r2SCAN predicts that NpZrC2 (R-3m) has a G-modulus of 113 GPa and a Young's modulus of elasticity of 281 GPa.
r2SCAN gives NiZnSb (Pnma) a G-modulus of 42 GPa and a Young's modulus of elasticity of 109 GPa.
r2SCAN gives Tc2P (Pnma) a G-modulus of 163 GPa and a Young's modulus of elasticity of 407 GPa.
r2SCAN predicts that Ni3Ga2Ge (P63/mmc) has a G-modulus of 76 GPa and a Young's modulus of elasticity of 196 GPa.
r2SCAN gives Si3O3N2 (Ima2) a G-modulus of 75 GPa and a Young's modulus of elasticity of 191 GPa.
r2SCAN+rVV10 predicts that UB6O12 (R-3) has a G-modulus of 17 GPa and a Young's modulus of elasticity of 37 GPa.
r2SCAN gives CsRbSn2P2 (Pmc21) a G-modulus of 12 GPa and a Young's modulus of elasticity of 30 GPa.
r2SCAN predicts that Ce2ZrO6 (P-3m1) has a G-modulus of 88 GPa and a Young's modulus of elasticity of 231 GPa.
r2SCAN+rVV10 predicts that Ag3VTe4 (P-43m) has a G-modulus of 8 GPa and a Young's modulus of elasticity of 22 GPa.
r2SCAN gives GeSiB5 (C2) a G-modulus of 144 GPa and a Young's modulus of elasticity of 331 GPa.
r2SCAN predicts that LiBaAl3N4 (I41/a) has a G-modulus of 98 GPa and a Young's modulus of elasticity of 237 GPa.
r2SCAN+rVV10 predicts that Ti3C2O2 (R-3m) has a G-modulus of 62 GPa and a Young's modulus of elasticity of 157 GPa.
r2SCAN gives Ba3PtTe2 (Fddd) a G-modulus of 18 GPa and a Young's modulus of elasticity of 46 GPa.
r2SCAN predicts that ordered Hf0.25Ti0.75N (Cmmm) has a G-modulus of 189 GPa and a Young's modulus of elasticity of 464 GPa.
PBEsol gives U4Zr5C9 (I4/mmm) a G-modulus of 106 GPa and a Young's modulus of elasticity of 274 GPa.
r2SCAN predicts that KNb8O14 (C2/m) has a G-modulus of 104 GPa and a Young's modulus of elasticity of 263 GPa.
r2SCAN predicts that SrCuBeGaSe4 (P31) has a G-modulus of 30 GPa and a Young's modulus of elasticity of 77 GPa.
r2SCAN gives ScZrAs2 (R-3m) a G-modulus of 66 GPa and a Young's modulus of elasticity of 165 GPa.
r2SCAN+rVV10 predicts that Cu2InTe2 (I4/mmm) has a G-modulus of 14 GPa and a Young's modulus of elasticity of 38 GPa.
r2SCAN predicts that CuMoO4-III has a G-modulus of 53 GPa and a Young's modulus of elasticity of 137 GPa.
r2SCAN gives SrCaPd (Pnma) a G-modulus of 13 GPa and a Young's modulus of elasticity of 35 GPa.
r2SCAN predicts that Al2TiN2 (P-6m2) has a G-modulus of 92 GPa and a Young's modulus of elasticity of 235 GPa.
r2SCAN predicts that Sr3SbBO3 (P63/mmc) has a G-modulus of 39 GPa and a Young's modulus of elasticity of 95 GPa.
r2SCAN+rVV10 predicts that KSr2Cr4P4 (I4mm) has a G-modulus of 17 GPa and a Young's modulus of elasticity of 41 GPa.